DFT results

With r²SCAN+rVV10, we obtain for layered hexagonal (held flat) AlN with Zn on 8.33% of the cation sites and Si on 8.33% of the cation sites (clamped to the wurtzite phase's (0001) plane at -3% biaxial strain, one quasi-random Al40Zn4Si4N48 cell) an effective coordination number around N of 3.2 and a mean bond length around N of 1.764 Å. Calculations on magnesium and tantalum co-doped zinc blende AlN, 25 at.% Mg and 12.5 at.% Ta on the cation sublattice (cell and ions relaxed to zero stress, single Al30Mg12Ta6N48 SQS cell) with r²SCAN+rVV10 yield an effective coordination number around N of 3.7 and a mean bond length around N of 1.931 Å. Calculations on zincblende Al0.75Sc0.25N with 18.8% Zr and 6.25% charge-compensating vacancies on the cation sublattice (cell and ions relaxed to zero stress, single Al24Sc12Zr9N48 SQS cell) with r²SCAN+rVV10 yield an effective coordination number around N of 3.5 and a mean bond length around N of 1.975 Å. Calculations on layered hexagonal (held flat) Al0.75Sc0.25N with La on 16.7% of the cation sites (stress-free, one quasi-random Al28Sc12La8N48 cell) with r²SCAN+rVV10 yield an effective coordination number around N of 3.7 and a mean bond length around N of 2.020 Å. With r²SCAN+rVV10, we obtain for Lu-substituted Al0.75Sc0.25N in the zinc blende structure, with a Lu cation site fraction of 8.33% (cell and ions relaxed to zero stress, single Al32Sc12Lu4N48 SQS cell) an effective coordination number around N of 3.8 and a mean bond length around N of 1.954 Å. With r²SCAN+rVV10, we obtain for rs-GaN with 12.5 cation% Mg and 12.5 cation% Hf (cell and ions relaxed to zero stress, single Ga36Mg6Hf6N48 SQS cell) an effective coordination number around N of 5.9 and a mean bond length around N of 2.133 Å. With r²SCAN+rVV10, we obtain for Zn/Ti co-substituted wurtzite AlN with cation-site fractions of 16.7% Zn and 16.7% Ti (cell and ions relaxed to zero stress, single Al32Zn8Ti8N48 SQS cell) an effective coordination number around N of 3.9 and a mean bond length around N of 1.911 Å. Calculations on zincblende Al0.67Sc0.33N with 12.5% Hf and 4.17% charge-compensating vacancies on the cation sublattice (cell and ions relaxed to zero stress, single Al24Sc16Hf6N48 SQS cell) with r²SCAN+rVV10 yield an effective coordination number around N of 3.7 and a mean bond length around N of 1.975 Å. Calculations on zincblende AlN with 4.17% of the cations replaced by Ti and 4.17% of the anions by C (cell and ions relaxed to zero stress, single Al46Ti2C2N46 SQS cell) with r²SCAN+rVV10 yield an effective coordination number around N of 4.0 and a mean bond length around N of 1.896 Å. With r²SCAN+rVV10, we obtain for rs-AlN with 12.5 cation% Ca and 12.5 cation% Zr (cell and ions relaxed to zero stress, single Al36Ca6Zr6N48 SQS cell) an effective coordination number around N of 5.4 and a mean bond length around N of 2.084 Å. Calculations on halite-type Al0.83Sc0.17N with indium replacing 4.17% of the host cations (cell and ions relaxed to zero stress, single Al38Sc8In2N48 SQS cell) with r²SCAN+rVV10 yield an effective coordination number around N of 5.8 and a mean bond length around N of 2.069 Å. Calculations on V,N-codoped t-ZrO2 (P42/nmc) with 12.5% V on the cation sublattice and 6.25% N on the anion sublattice (cell and ions relaxed to zero stress, single Zr28V4O60N4 SQS cell) with r²SCAN+rVV10 (remark: the tetragonal cell is distorted, and is tetragonal only on average) yield an effective coordination number around N of 1.1 and a mean bond length around N of 1.700 Å.